{"compound": "barium platinum oxide (Ba3PtO5)", "space_group": "P4/mbm, No. 127", "method": "r2SCAN", "calculated band-gap energy [eV]": 0.00}
{"compound": "barium strontium arsenide (BaSr2As2)", "space_group": "P-3m1, No. 164", "method": "HSE06", "calculated band-gap energy [eV]": 2.03}